Calculated properties

1. individual Au atom on the (100) surface of Ag: r²SCAN+rVV10 distance to the nearest Ag atom (at the easiest hop's saddle) 2.63 Å, height above the clean surface's outermost atom (at the easiest hop's saddle) 2.11 Å, Bader charge (at the easiest hop's saddle) -0.35 e, magnitude of its Hirshfeld spin moment (at the easiest hop's saddle) 0.00 μB